Computed values

r²SCAN+D4 predicts that TlLiCd3O4 (Cm) has an ε<sub>∞</sub> (isotropic average) of 5.715 and a directionally averaged long-wavelength refractive index of 2.391. DFT-PBEsol predicts that ordered CdI<sub>1.5</sub>Cl<sub>1.5</sub> (C2, no. 5) has an ε<sub>∞</sub> (isotropic average) of 3.372 and a directionally averaged long-wavelength refractive index of 1.836. DFT-PBEsol predicts that Y<sub>2</sub>TeSeF<sub>2</sub> (C2/m, no. 12) (biaxially strained by +1% in the (010) plane) (remark: doubtful) has an ε<sub>∞</sub> (isotropic average) of 7.073 and a directionally averaged long-wavelength refractive index of 2.659. DFT (r2SCAN) predicts that Hg<sub>2</sub>Tl<sub>4</sub>Cl<sub>3</sub>F (C222, no. 21) has an ε<sub>∞</sub> (isotropic average) of 4.321 and a directionally averaged long-wavelength refractive index of 2.079.